compound  method  remark  result
Σ43 (335)[1-10] symmetric tilt grain boundary in rock-salt ZrN  r²SCAN  -  nearest-neighbour N–N spacing (minimum) 2.48 Å; shortest N-Zr contact 2.11 Å; nearest-neighbour Zr–Zr spacing (minimum) 2.79 Å
the Σ7 (21-30) twin boundary in WC-type TaN  r²SCAN  may include another fault beside the boundary; a lower structure may exist  nearest-neighbour N–N spacing (minimum) 2.54 Å; shortest N-Ta contact 1.96 Å; nearest-neighbour Ta–Ta spacing (minimum) 2.88 Å
Σ67 (337)[1-10] symmetric tilt grain boundary in rock-salt TiN  r²SCAN  -  nearest-neighbour N–N spacing (minimum) 2.43 Å; shortest N-Ti contact 1.90 Å; nearest-neighbour Ti–Ti spacing (minimum) 2.79 Å